Simulation summary

Formula	Space group	Case	Theory	Result
W2SeS2Te	Cm	+1% uniaxial strain along [001]	HSE06	theoretical electronic band gap 0.81 eV
SrSn4SeS4	Imm2	-	PBEsol	formation energy -0.80 eV atom⁻¹